DFT results

ErHf3N4 (Pm-3m, no. 221)
functional: r2SCAN meta-GGA
bulk modulus: 258 GPa

MgAl10O16 (R3m)
functional: r²SCAN+rVV10
bulk modulus: 211 GPa

Nb4AlC3 MAX phase
functional: r2SCAN meta-GGA
bulk modulus: 226 GPa

AlSbO3 (R3m, no. 160)
functional: DFT-LDA
bulk modulus: 127 GPa